Calculated properties

| Crystal | Symmetry | Case | Theory | Result |
|---|---|---|---|---|
| RbCdSb | P4/nmm | +2.4% biaxial strain in the (001) plane | optB88-vdW | mean in-plane normal stress in the tension-positive convention 0.939 GPa |
| Hf2Zr3O10 | I4/mmm | +0.75% biaxial strain in the (001) plane | DFT-PBE | hole eff. mass (directional harmonic avg.) 0.712 m_0; elastic strain energy 2.056 meV per atom; mean in-plane normal stress in the tension-positive convention 4.372 GPa |